Simulation summary

Within r²SCAN on HSE06 geometries, a Pt-for-Zn substitution (Pt_Zn) in zincite (zinc oxide) (charge +2, spin 1, about C3v symmetry, nucleus: Zn with 4 O at 1.94 to 2.02 Å, 3.36 Å from the atom with the most spin, mean of 6 alike) (remark: the ground state is unsure) is found to have a quadrupole coupling eQVzz/h of ⁶⁷Zn of 17.2 MHz and a net spin on the atom (in its Voronoi cell) of 0.013 electrons.

Within HSE06, a Sb-for-Ga substitution (Sb_Ga) in monoclinic IGZO (InGaZnO4) (space group P2/m) (Ga and Zn ordered in rows, charge +1, spin 1/2, about Cs symmetry, nucleus: Zn with 4 O at 1.95 to 2.03 Å, 3.25 Å from the atom with the most spin, mean of 2 alike) (remark: this charge is never the stable one) is found to have a quadrupole coupling eQVzz/h of ⁶⁷Zn of 10.9 MHz, a field-gradient asymmetry η of 0.20, a net spin on the atom (in its Voronoi cell) of 0.013 electrons and a net s spin on the atom (in its PAW sphere) of 0.001 electrons.